Compound; Symmetry; Case; Theory; Remark; Result
Al(CH3CH(CH2)CH3)I adsorbed on Al/Cu-terminated θ-CuAl2(101); -; -; rev-vdW-DF2; -; "shortest interfacial Al–Cu bond, adsorbate Al to surface Cu 2.37 Å; shortest adsorbate-surface Al-Al bond length 2.79 Å; shortest interfacial I–Al bond, adsorbate I to surface Al 3.02 Å; length of the Al–C bond in the adsorbed state 1.98 Å; length of the longest C-C bond within the adsorbed species 1.54 Å; length of the Al–I bond in the adsorbed state 2.65 Å"
interstitial H near the interface of SiO2 on relaxed Si0.25Ge0.75(001); -; 8.6 Å into the Si0.25Ge0.75 from interface 1, bonded to 1 Ge + 1 Si at charge +1, bonded to 1 Si at charge -1; TASK; "one site in one model; the same calculation in HSE06 missed its lab check"; spacing of the (q/q−1) and (q+1/q) charge transition levels, U_eff = ε(q/q−1) − ε(q+1/q), at q = 0 -0.46 eV
4H-SiC; P63mc; As on Si's site next to P on C's site, on the hexagonal site of C and the quasi-cubic site of Si, net spin 0 μB at charge +2 and 1 μB at charge +1, in a metastable form at charge +2; DD-r2SCAN; "the same atoms are lower as another defect; one charge is never the lowest (negative U); the pair isn't bound at some charges"; "(+1/+2) defect level above the top of the valence band 2.64 eV; (+1/+2) defect level below the bottom of the conduction band 0.86 eV"
cubic diamond (C); -; substitutional vanadium atom, charge 0, spin 1/2, about D2d symmetry, nucleus: C with 4 C at 1.50 to 1.56 Å, 2.58 Å from the atom with the most spin, mean of 8 alike; HSE06; -; "A(¹³C) principal value (smallest in magnitude) 20.4 MHz; principal ¹³C hyperfine coupling constant of intermediate magnitude 20.6 MHz; ¹³C hyperfine principal value A_zz (largest in magnitude) 26.1 MHz; core polarisation term of the ¹³C isotropic HFCC -0.88 MHz"
reaction HfCp2NCl* + H* → HfCp2N* + HCl* on Hf/N-terminated HfN(100); -; -; optB88-vdW//rev-vdW-DF2; "the same calculation in rev-vdW-DF2 missed its lab check; a much lower path may exist; only an estimate, as no saddle converged; a reactant or product has no intact minimum"; energy barrier measured from the isolated adsorbed reactants 3.60 eV
silicon-rich hydrogenated amorphous silicon nitride (SiN:H) with 13% H (modelled as Si52N56H16); -; one Ar atom, at one cell's bottleneck, in a ring of 6 Si and 4 N atoms, centred 1.04 Å from the nearest atom of the undisturbed glass, closest contact Ar to Si 2.35 Å; transition-state theory on r2SCAN+rVV10; "not checked against measurements; the glass is a bond-switching model; bonds of the glass change; uncertain by an order of magnitude or more; a real film may be far more permeable"; "log10(P in mol/m/s/Pa) for the given cell, dilute-gas regime, 25 °C -140.2; log10(P in mol/m/s/Pa) for the given cell, dilute-gas regime, 200 °C -93.6; log10(P in mol/m/s/Pa) for the given cell, dilute-gas regime, 400 °C -70.0"
bare MgO(100) modified by 2:1 F-for-O replacement (2.8/nm²); -; recoil ejection of Mg from the surface, kick along the outward normal to the Mg atom, which has 4 Mg-F bonds to the surface and is outermost, 1.41 nm² cell at 0 K, one trajectory after a recoil of 16.22 eV; r2SCAN molecular dynamics; -; "PE gain (t = 4.79 fs) 0.73 eV; PE gain (t = 9.8 fs) 3.01 eV; PE gain (t = 14.41 fs) 5.64 eV; PE gain (t = 20.87 fs) 8.65 eV; PE gain (t = 28.7 fs) 10.52 eV; PE gain (t = 36.25 fs) 11.47 eV"
hydroxylated monoclinic HfO2(001), with 7.6 bridging OH per nm², then modified (OH replaced by F: 0.9 per nm²); -; recoil ejection of Hf from the surface, kick along the outward normal to the Hf atom, which has 5 Hf-O and 1 Hf-F bonds to the surface and lies 1.75 Å below the highest atom, 1.06 nm² cell at 0 K; r2SCAN molecular dynamics; "not checked against measurements; may be off, as the trajectory didn't conserve energy well; it passes close to another atom; from the kinematics of one elastic head-on hit from behind, so not a sputtering threshold"; "minimum incident He ion energy to reach the recoil threshold 198 eV; minimum incident Ne ion energy to reach the recoil threshold 46.5 eV; minimum incident Ar ion energy to reach the recoil threshold 28.4 eV; minimum incident Kr ion energy to reach the recoil threshold 19.5 eV; minimum incident Xe ion energy to reach the recoil threshold 17.4 eV; minimum electron kinetic energy needed to reach the recoil threshold 782 keV"
reduced-density amorphous InGaZnO4 (ρ = 5.24 g cm⁻³); -; "O atom (bonded to 1 Ga and 3 Zn; 3.52 Å from the defect) at an O vacancy with one H 3.7 Å away (charge -1; as H on metal; the missing O was bonded to 1 In and 2 Zn; the metals nearest to the vacant site are In at 1.7 Å, Zn at 1.8 Å, Zn at 1.9 Å, Zn at 2.5 Å and Zn at 3.2 Å)"; r²SCAN; "such values missed their lab check; a learned potential made the glass; metals trap two of the electrons, and in HSE06 such forms are almost never as stable as charge +1"; "C_Q(¹⁷O) -3.04 MHz; quadrupolar asymmetry parameter η_Q 0.89"
θ-Al2O3; C2/m; Hf on Al's site next to Si on Al's site, charge -1, spin 1/2, on the Al site with 4 O at a mean 1.77 Å and the Al site with 6 O at a mean 1.93 Å, about Cs symmetry; PBEsol on HSE06 geometries; -; "sum of Al atomic spin populations 0.35 electrons; sum of Hf atomic spin populations 0.29 electrons; sum of O atomic spin populations 0.34 electrons; sum of Si atomic spin populations 0.02 electrons"
Si(110) surface with all other sites capped by H; -; "band of the bend of SiH bonded to three Si (the higher in wavenumber of 2 such; one mode per cell) at the reacting site after the step Si2H6(g) → SiH3* + SiH3* (at two bonded surface atoms (bare Si and bare Ge)), 1.3 nm² cell"; PBEsol; "not checked against measurements; the product may have lower forms; rough, from few k-points"; sum of the two in-plane components of the infrared intensity per cell 280 km/mol
amorphous 1:3:6 indium-gallium-zinc oxide; -; "O atom (bonded to 1 In and 3 Zn; 3.39 Å from the defect) at an O vacancy holding one H (charge +1; as H on metal; the missing O was bonded to 1 Ga and 3 Zn; nearest metals Ga at 1.7 Å, Zn at 2.0 Å, Zn at 2.1 Å, Zn at 2.6 Å and Zn at 3.4 Å)"; r²SCAN; "not checked against measurements; a learned potential made the glass; without the cell's charged background, about 0.2 eV higher per unit of positive charge; with the core hole its sign may differ"; "initial-state O 1s core-level shift (CLS) from the mean O binding energy in the defect-free film -0.16 eV; initial-state O 1s core-level shift (CLS) from the same atom's binding energy in the pristine structure 0.13 eV"
monoclinic ZrO2; -; cobalt substituting for zirconium, charge -2, spin 3/2, about C1 symmetry, nucleus: Co with 6 O at 2.06 to 2.32 Å, part of the defect and with the most spin; DD-PBE0 on HSE06 geometries; -; Voronoi atomic spin population ρ 2.750 electrons
a free-standing (001) film of 6 cation layers cut from monoclinic (P21/c) HfO2; -; 2×1 cell, bare, doped with 1 Ti for Hf per 53 Å² cell, dopants in the second cation layer; r2SCAN+rVV10; not checked against measurements; "mean doping-induced bond-vector change in cation layer 1 from the dopant-side face 0.10 Å; mean doping-induced bond-vector change in cation layer 2 from the dopant-side face 0.13 Å; mean doping-induced bond-vector change in cation layer 3 from the dopant-side face 0.03 Å; mean doping-induced bond-vector change in cation layer 4 from the dopant-side face 0.01 Å; mean doping-induced bond-vector change in cation layer 5 from the dopant-side face 0.00 Å; mean doping-induced bond-vector change in cation layer 6 from the dopant-side face 0.00 Å"
clean InP(111)A-(2×2) surface; -; neutral Si atom on In's site, 1.80 nm² cell; r2SCAN+rVV10; -; "net Bader charge on the Si atom in the outermost atomic layer 1.38 e; Bader charge of the Si atom in the third atomic layer 1.94 e; silicon Bader charge, fifth atomic layer 1.88 e"
amorphous SiO2 with 4.1 OH per nm²; -; "band of the bend of OH bonded to Hf and Si (mixed with the Si-O stretch of O bonded to Hf and Si; the higher in wavenumber of 2 such; one mode per cell) at the reacting site after the step (O)2HfCl2* + H2O → (O)2HfCl(OH)* + HCl (earlier: HfCl4 binds at O-H and loses Cl as HCl, then the grafted group loses Cl as HCl to another O-H), 1.5 nm² cell"; PBEsol; "not checked against measurements; one small patch, and a learned potential made the glass; the product may have lower forms"; integrated IR absorption intensity per cell, polarised along the surface normal 31 km/mol
gaseous Se(SiMe3)F; -; name: fluoro(trimethylsilyl)selenium; binary-encounter-Bethe (BEB) theory on G0W0 levels//ωB97X-D3(BJ); not checked against measurements; "rate coefficient for ionization by electron impact (Maxwell–Boltzmann distribution, k_BT_e = 2 eV) 4.9e-16 m³/s; rate coefficient for ionization by electron impact (Maxwell–Boltzmann distribution, k_BT_e = 3 eV) 3.8e-15 m³/s; rate coefficient for ionization by electron impact (Maxwell–Boltzmann distribution, k_BT_e = 5 eV) 2.4e-14 m³/s; rate coefficient for ionization by electron impact (Maxwell–Boltzmann distribution, k_BT_e = 10 eV) 1.3e-13 m³/s"
the aqueous cleavage of the Si-Si bond of SiH(OH)-Si on an edge of a ten-atom cage cut from silicon and capped with H, as on a (100) face (a cluster model of silicon) by F⁻ with NH4⁺; -; 3 further explicit waters, etchant at 1 mol/L, its parts already together, associative path; B3LYP-D4/C-PCM; "this method missed its lab check; B3LYP-D4 and ωB97M-V disagree, so the saddle may be misplaced"; Gibbs free energy increase at 25 °C between the two points that define the ωB97M-V barrier 73.0 kJ/mol
amorphous 5:1:6 indium-gallium-zinc oxide; -; "O atom (bonded to 1 In and 3 Zn; 3.29 Å from the defect) at interstitial H (charge -1; as a hydroxyl; nearest metals In at 2.6 Å, In at 2.6 Å, In at 2.6 Å, Ga at 2.7 Å and Zn at 2.9 Å)"; LAK on r2SCAN geometries; "such values missed their lab check; a learned potential made the glass; it may ionize in a larger cell; metals trap two of the electrons, and in HSE06 such forms are almost never as stable as charge +1; includes a lasting rearrangement of the glass"; C_Q(¹⁷O) 2.09 MHz
bare Al(111); -; ordered monolayer of the carboxylic acid C7HF5O2 (R-COOH → RCOO* + ½ H2, R = pentafluorophenyl); r2SCAN+rVV10 on rev-vdW-DF2 geometries; "not checked against measurements; a thicker slab binds a little more weakly; a small difference, which magnifies errors"; "ΔE_rxn per additional molecule for a coverage change from 2.90 to 3.63 nm⁻² (exothermic if negative) -3.4 eV; ΔE_rxn per additional molecule for a coverage change from 3.63 to 4.15 nm⁻² (exothermic if negative) -2.7 eV"
one Li atom on free-standing pristine graphene, at 2% biaxial tension; -; at the transition state for passing through; r2SCAN+rVV10; the spin state depends on the k-mesh; "Hirshfeld moment on Li 0.00 μB; total magnetic moment 0.0 μB"
A-La2O3; -; iron substituting for lanthanum; r2SCAN with HSE06 band edges; "a further charge may be stable; this method missed its lab check"; highest stable charge state 3 e
amorphous GeSe2; -; one HF molecule, at one cell's lowest site, centred 2.86 Å from the nearest atom of the undisturbed glass, closest contact H to Se 2.14 Å, at rest; r2SCAN+rVV10; a learned potential made the glass; "molecular Bader charge -0.12 e; bond length r of the molecule 0.973 Å; maximum host-atom displacement 0.20 Å; energy cost of deforming the glass 0.05 eV"
(101) surface of ZnF2; -; reaction Zn* + 2 F* + 2 SiCl4(g) → Zn vacancy + ZnCl2(g) + 2 SiFCl3(g) at a top Zn atom (originally bonded to 5 F), 1.32 nm² cell; ωB97M-V//r2SCAN+rVV10; r2SCAN+rVV10 missed its lab check on which materials etch; ΔE_overall per atom removed 1.21 eV
excess Ni atom in non-crystalline As2Se3; -; charge -1, Fermi level at mid-gap, mean over cells' lowest sites; PBEsol on r2SCAN geometries; "not checked against measurements; a learned potential made the glass; the guest binds to a flaw of the glass in some cells"; "solution energy with bulk nickel as the reference state -0.03 eV; solution energy (atomic Ni reference) -5.49 eV"
amorphous InGaO_x (In/Ga = 1/1); -; "O atom (bonded to 3 In and 1 Ga; 2.78 Å from the defect) at an O vacancy with one H 2.1 Å away (charge -1; as H on metal; the missing O was bonded to 2 In and 1 Ga; the metals nearest to the vacant site are Ga at 1.6 Å, In at 2.0 Å, In at 2.2 Å, In at 3.7 Å and Ga at 3.7 Å)"; LAK on r2SCAN geometries; "such values missed their lab check; a learned potential made the glass; it may ionize in a larger cell; metals trap two of the electrons, and in HSE06 such forms are almost never as stable as charge +1; the sign means little, as η is near 1"; C_Q(¹⁷O) -2.50 MHz
amorphous In-Ga oxide (In:Ga = 2:1); -; "O atom (bonded to 3 In; 3.33 Å from the defect) at an O vacancy holding two H (charge 0; as two H on metals; the missing O was bonded to 4 In; nearest metals In at 2.2 Å, In at 2.2 Å, In at 2.3 Å, In at 2.4 Å and Ga at 3.7 Å)"; r²SCAN; "such values missed their lab check; a learned potential made the glass"; "C_Q(¹⁷O) 4.20 MHz; quadrupolar asymmetry parameter η_Q 0.17"
bare W(110); -; "Cl atom (bonded to 3 W of the surface; one of 2 alike) of reacted WCl6 (split into Cl4W (on W) and 2 × Cl (on W)), coverage 0.88 per nm²"; PBEsol ΔSCF on r2SCAN+rVV10 geometries; "its lab check passed, but had no case like this; other products may be lower"; Cl 2p3/2 binding energy (referenced to the Fermi level, calibrated to one measured line) 199.62 eV
amorphous 2:3:1 indium-gallium-zinc oxide; -; "O atom (bonded to 1 In, 1 Ga and 2 Zn; 3.07 Å from the defect) at an O vacancy (charge 0; the missing O was bonded to 2 Ga and 1 Zn; nearest metals Ga at 1.6 Å, Ga at 1.7 Å, Zn at 2.7 Å, Ga at 3.4 Å and Zn at 3.5 Å)"; HSE06 on r2SCAN geometries; "such values missed their lab check; a learned potential made the glass"; C_Q(¹⁷O) 1.87 MHz
the gas-phase ligand exchange Rh(CH2CHCH2)(CO)2 + SiCl(CH3)3 → RhCl(CO)2 + Si(CH2CHCH2)(CH3)3; -; -; ωB97X-D3(BJ); -; "length of the newly formed Rh–Cl bond in the first product 2.24 Å; Mayer's bond order for the new rhodium-chlorine bond in the first-listed product 0.84; Hirshfeld charge of Rh in the first product 0.27 e; length of the newly formed Si–C bond in the second product 1.89 Å; Mayer bond order of the new Si-C bond in the second product 1.03; Hirshfeld charge of the silicon atom in the second product 0.39 e"
Ge(100)-(2×1), with one OH and one H on each dimer, and every OH on the same side of the row; -; "band of the antisymmetric Hf-N stretch of N bonded to two C and Hf (mixed with the N-C stretch of CH2 bonded to C and N; rock of CH3 bonded to N; one mode per cell) at the reacting site after the step O-H* + Hf(NEtMe)4 → O-Hf(NEtMe)3* + HNEtMe, 1.3 nm² cell"; PBEsol; "not checked against measurements; the product may have lower forms; rough, from few k-points"; sum of the two in-plane components of the infrared intensity per cell 25 km/mol
rhombohedral LaAlO3; -; interstitial tungsten atom; r²SCAN; "the spin is unsure; a lower state may be missing; the guest may have taken a host atom's site"; "unpaired electron number in the q = +6 state 0.0; unpaired electron number in the q = +5 state 1; W site-projected magnetic moment inside the PAW augmentation sphere, defect charge +5 0.75 μB"